rev-vdW-DF2//r2SCAN+rVV10 predicts that the etch step (*O)2SiF2 + HCl(g) + NH3(g) → (*O)SiClF2 + *OH + NH3(g) (HCl breaking the Si-O back bond, with NH3 as the proton's relay) on geminal-silanol-terminated α-quartz SiO2(0001) (9.7 OH nm⁻²) (1.44 nm² cell) (remark: r2SCAN+rVV10 missed its lab check on barriers; a higher saddle may lie on the way; a proton is already shared or passed in the adsorbed state; the saddle covers only a later part of the step) has a ΔE‡ relative to the adsorbed reactants of 1.80 eV.